Simulation summary

crystal	system	method	Hg–N_amine bond distance [angstrom]	Hg–O coordination distance for the bound carboxyl group [angstrom]	Hg–OH bond length [angstrom]
[Hg(C$_{2}$H$_{5}$NO$_{2}$)(OH)]+ in aqueous media	distorted T-shaped, singlet, ligand bound by 1 amine N and 1 carboxyl O, protonated at carboxyl O; ligand, in any protonation state: glycinate	B3LYP-D4/C-PCM with no outer waters	2.109	2.794	1.994